AuLaSrSTe₂ (Cmcm, No. 63), ε_biax = -1.6% in the (001) plane
functional: r²SCAN+rVV10
energy relative to the unstrained cell: 4.607 meV/atom
mean in-plane stress, positive in tension: -1.642 GPa

Ru₂YGeSi (I4mm, No. 107), +3% biaxial strain in (001), no Poisson relaxation
functional: HSE06
energy relative to the unstrained cell: 35.36 meV/atom
mean in-plane stress, positive in tension: 10.52 GPa

Zn₃BeTe₄ (P4̄3m, No. 215), ε_biax = +1.5% in the (111) plane
functional: PBEsol+D3(BJ)
energy relative to the unstrained cell: 4.213 meV/atom
mean in-plane stress, positive in tension: 1.726 GPa

KIF2 (P63/mmc), -3% biaxial strain in the (10-10) plane
functional: r2SCAN
energy relative to the unstrained cell: 4.577 meV/atom
mean in-plane stress, positive in tension: -0.990 GPa

InSc₂N₃ (P3̄m1, No. 164), ε_biax = -1.2% in the (0001) plane
functional: PET-MAD-S 1.6 (machine-learned potential)
energy relative to the unstrained cell: 4.958 meV/atom
mean in-plane stress, positive in tension: -5.785 GPa

15R-ZnS, +2.4% uniaxial strain parallel to [112̄0]
functional: PBEsol
energy relative to the unstrained cell: 3.138 meV/atom
uniaxial stress, positive in tension: 2.171 GPa

SbNO (Cc, No. 9), +1% biaxial strain in (001), no Poisson relaxation
functional: BEEF-vdW
energy relative to the unstrained cell: 0.445 meV/atom
mean in-plane stress, positive in tension: 0.528 GPa

Pb4SSe2Te (P4/mmm), +1% biaxial strain in the (001) plane
functional: GFN1-xTB (tight binding)
energy relative to the unstrained cell: 4.671 meV/atom
mean in-plane stress, positive in tension: 2.811 GPa

ZrSnCl₆ (R3̄, No. 148), [0001] axis strained by +1.6%, remaining dimensions unchanged
functional: PET-MAD-S 1.6 (machine-learned potential)
energy relative to the unstrained cell: 0.732 meV/atom
uniaxial stress, positive in tension: 0.497 GPa

HfHgCl₆ (R3̄, No. 148), +3% uniaxial strain parallel to [0001]
functional: r2SCAN
energy relative to the unstrained cell: 2.638 meV/atom
uniaxial stress, positive in tension: 1.109 GPa

LiO (P6̄m2, No. 187), +4.5% [0001]/[112̄0] shear strain
functional: LDA
energy relative to the unstrained cell: 0.932 meV/atom
shear stress: 0.843 GPa

Cs2MoOF5 (I4mm), -3.6% biaxial strain in the (001) plane, other dimensions held
functional: PET-OMat-S+D3(BJ) (machine-learned potential)
energy relative to the unstrained cell: 6.453 meV/atom
mean in-plane stress, positive in tension: -1.451 GPa

NbP₂ (C2/m, No. 12), ε_biax = +1% in the (001) plane
functional: r²SCAN+D3(BJ)
energy relative to the unstrained cell: 3.193 meV/atom
mean in-plane stress, positive in tension: 3.178 GPa

CaKRbH₄ (I4mm, No. 107), +3.6% [001]/[100] shear strain
functional: PBEsol
energy relative to the unstrained cell: 0.929 meV/atom
shear stress: 0.418 GPa

anhydrite (CaSO₄), +1.6% uniaxial strain parallel to [100]
functional: PBEsol
energy relative to the unstrained cell: 1.084 meV/atom
uniaxial stress, positive in tension: 1.665 GPa

Zn₂Mg₄S₄TeSe (Cm, No. 8), +4.5% [001]/[010] shear strain
functional: LDA
energy relative to the unstrained cell: 2.348 meV/atom
shear stress: 0.733 GPa

alpha-Ti, +2% uniaxial strain parallel to [0001]
functional: spline MEAM (force field)
energy relative to the unstrained cell: 3.063 meV/atom
uniaxial stress, positive in tension: 2.778 GPa

β-PbO₂, ε_biax = +2.4% in the (100) plane
functional: r2SCAN
energy relative to the unstrained cell: 7.695 meV/atom
mean in-plane stress, positive in tension: 3.636 GPa

chalcopyrite InAgS₂ (I4̄2d, No. 122), +4.5% [100]/[001] shear strain
functional: r2SCAN
energy relative to the unstrained cell: 3.284 meV/atom
shear stress: 0.955 GPa

Sr₂Ca₂SbBiO (I4mm, No. 107), +1% uniaxial strain parallel to [001]
functional: MS-PBEl
energy relative to the unstrained cell: 0.529 meV/atom
uniaxial stress, positive in tension: 0.629 GPa

Li₂KCs₃P₂ (Pm, No. 6), +3.38% [001]/[010] shear strain
functional: r2SCAN
energy relative to the unstrained cell: 0.974 meV/atom
shear stress: 0.274 GPa

GaInS₃ (Cmc2₁, No. 36), [100] axis strained by -3%, remaining dimensions unchanged
functional: r²SCAN+D3(BJ)-ATM
energy relative to the unstrained cell: 7.853 meV/atom
uniaxial stress, positive in tension: -3.870 GPa

Pb3SnSeTe3 (P4/mmm), +2% biaxial strain in the (001) plane
functional: GAM
energy relative to the unstrained cell: 6.842 meV/atom
mean in-plane stress, positive in tension: 1.510 GPa

SnHgAg₂S₂Se₂ (Fmm2, No. 42), ε_biax = -2.4% in the (001) plane
functional: PET-OMAD-S (machine-learned potential)
energy relative to the unstrained cell: 3.993 meV/atom
mean in-plane stress, positive in tension: -1.040 GPa

Pb₂CdS₃ (Immm, No. 71), ε_biax = -0.8% in the (001) plane
functional: WC
energy relative to the unstrained cell: 1.173 meV/atom
mean in-plane stress, positive in tension: -0.985 GPa

HfTlS₂Cl (P2₁/m, No. 11), -3% uniaxial strain parallel to [010]
functional: PBEsol
energy relative to the unstrained cell: 6.384 meV/atom
uniaxial stress, positive in tension: -2.712 GPa

HgLi₂SiSe₂Te₂ (Fmm2, No. 42), +1.2% [010]/[100] shear strain
functional: PET-MAD-S 1.6 (machine-learned potential)
energy relative to the unstrained cell: 0.095 meV/atom
shear stress: 0.102 GPa

ZnMgCd₄Se₅Te (Cm, No. 8), ε_biax = -3% in the (001) plane
functional: r2SCAN
energy relative to the unstrained cell: 10.86 meV/atom
mean in-plane stress, positive in tension: -2.088 GPa

Mg2Zn3SSe4 (R3m), -1.6% biaxial strain in the (10-10) plane
functional: PET-OMat-S (machine-learned potential)
energy relative to the unstrained cell: 3.617 meV/atom
mean in-plane stress, positive in tension: -1.511 GPa

anatase-type ZrO₂, +2.4% biaxial strain in (110), no Poisson relaxation
functional: MS-B86bl
energy relative to the unstrained cell: 17.46 meV/atom
mean in-plane stress, positive in tension: 8.073 GPa

HgSnS₂ (P3m1, No. 156), +1% uniaxial strain parallel to [112̄0]
functional: HSE06
energy relative to the unstrained cell: 0.648 meV/atom
uniaxial stress, positive in tension: 0.682 GPa

skippenite (Bi₂Se₂Te) (R3̄m, No. 166), ε_biax = +0.75% in the (0001) plane
functional: PET-OMat-S+D3(BJ) (machine-learned potential)
energy relative to the unstrained cell: 0.696 meV/atom
mean in-plane stress, positive in tension: 0.464 GPa